First-principles data

## Cd4SSe2Te in No. 160
vdW-DF-C09 results
calculated energy gap: 0.00 eV